First-principles data

formula & space group & case & functional & result & expt. \\
\hline
glaserite NaK$_3$S$_2$O$_8$ & - & (10-10) plane strained biaxially by +2.4%, remaining dimensions unchanged & PBEsol & average distance from each atom to its closest neighbor 1.821 Å; distance from sodium to the closest atom in its first coordination shell 2.355 Å; longest center-to-vertex distance in the Na coordination polyhedron 2.426 Å & - \\
ordered GaP$_{0.5}$As$_{0.5}$ & Cm, No. 8 & -1% biaxial strain parallel to (100) & HSE06@PBE & calculated direct gap E$_g$,dir 1.980 eV & GaP0.5As0.5 (alloy, F-43m): smallest direct gap = 2.04 eV (polycrystal, 1e+17 carriers per cm³, 300 K, electroreflectance) \\